bare, distorted (100) surface of cubic TaN, surface Ta atom (bonded to H and 5 N, and to Si of the adsorbate; 0.4 Å below the adsorbate-free surface's top heavy atom) beside reacted SiH3(NiPr2) (split into C6H16NSi (on N and Ta) and H (on Ta)), surface coverage 0.65 nm⁻²
functional: PBEsol ΔSCF on r²SCAN+rVV10 geometries
remark: its lab check passed, but had no case like this; the thin slab distorts; the surface is metastable, as it has a lower form; the slab is probably too thin, so it may be 0.4 eV off; other products may be lower
XPS chemical shift of Ta 4f7/2 from the substrate component: -0.42 eV